Simulation summary

NbZr3O8 (space group P-43m, no. 215) by DFT (LDA) -> average volume per atom 11 A^3/atom
MgNa2KH5 (space group Immm, no. 71) by DFT-r2SCAN -> electron effective mass m* 0.54 mₑ
Ba2Sr2P2O (space group I4/mmm), -1% biaxial strain in the (001) plane by GW (G0W0@r²SCAN) -> calculated minimum vertical band gap 1.456 eV
ReSSe (space group C2/m) by optPBE-vdW -> lowest zone-center optical phonon frequency (negative if imaginary) -225.2 1/cm
InIrHfMg (space group F-43m, no. 216) by PBEsol+D3(BJ)-ATM (remark: doubtful) -> low-frequency dielectric constant 33
ordered In0.2Al0.8P0.6As0.4 (space group Imm2, no. 44), -1.2% biaxial strain parallel to (001) by SevenNet-l3i5 (machine-learned potential) -> lowest zone-center optical phonon frequency (negative if imaginary) 64.95 1/cm
ZnIrTiMg (space group F-43m, no. 216) by PET-OMAD-S (machine-learned potential) -> lowest zone-center optical phonon frequency (negative if imaginary) 116.0 1/cm
Rb2SrO2 (space group P-3m1) by mBEEF -> average volume per atom 26 A^3/atom